Calculated properties

MgZn2S2Se(0 1 0) slab in Imm2, 11.8 Å film | HSEsol | calculated electronic band gap 3.17 eV
Ru3PtPd2Si3 in Pm, zinc-on-platinum substitution (ZnPt), 1 in 4 | HSE12s | average DOS within approximately ±0.4 eV of the Fermi level 0.443 states/eV per atom
Cu2ZnGeTe4 in I-4, cadmium-on-copper substitution (CdCu) (site 2 of 2), 10% Cd | r2SCAN | cell parameter a 6.080 Å | cell parameter along the c axis 12.05 Å | avg. dopant–NN distance (4 neighbors) 2.815 Å | per-atom volume change ΔV/V0 2.429 %
Co3Ni2Ag(11-20) slab in P-6m2, 3.8 Å film | HSE06 (remark: doubtful: the cells may be in different spin or electronic states, so their differences needn't come from the stated change) | total magnetic moment per atom 1.29 μ_B/atom
ordered In0.2Ga0.8As0.8Sb0.2(0 1 0) slab in Cm, 6.2 Å film | HSE06 | ionization potential (IP) 5.27 eV
NiCu2Al2 in R-3m, cobalt-on-nickel substitution (CoNi), 1 in 7 | PBEsol+DMFT | largest local d moment surviving at long times in the paramagnet 1.594 μB | max. instantaneous d moment 1.863 μB
Y2Ni4GaGe3 in P-4m2 | N12 | calculated electronic band gap 0.00 eV
VTiSi4(1 1 0) slab in F222, 8.1 Å film | r2SCAN (remark: doubtful: it includes the strain energy of another functional's geometry) | surface energy γ 2.47 J/m2
enargite-type Cu3PS4, hafnium-on-copper substitution (HfCu) (site 1 of 2), 1 in 12 | DD-r2SCANH (remark: doubtful) | calculated largest eigenvalue gap in the neighborhood of the Fermi level 0.475 eV
YHfCu4 in P4/mmm | PBEsol | C33 179.8 GPa | C44 49.87 GPa | νH 0.345
Zr4NiGe in I422, neutral carbon at an interstitial site (C(i)), 24-atom cell, from the pure elements | r2SCAN+SOC (remark: doubtful: it includes the strain energy of another functional's geometry) | E_form -0.48 eV
In4NP2As(0 1 0) slab in Cm, 8.0 Å film | HSE06 | ionization potential (IP) 5.62 eV
Ti4Mo3Al9 in P4/mmm, neutral molybdenum vacancy (VMo) (site 2 of 2), 32-atom cell | r2SCAN | average DOS within approximately ±0.4 eV of the Fermi level 0.611 states/eV per atom
Mg4GaSn, (101)-cut slab, about 11 Å thick ({111} on the underlying cubic axes), with Al for the outermost Mg | r2SCAN | work function 4.01 eV
Sr2PdCu3Sn4 in C222, Ca substituting for Sr, 1 in 6 | vdW-DF2 (remark: doubtful: it includes the strain energy of another functional's geometry) | energy of substitution 0.45 eV
SrRh4P3 in P4/mmm, neutral rhodium vacancy (VRh), 32-atom cell, from the pure elements | PET-OMat-S (machine-learned potential) | E_form 1.87 eV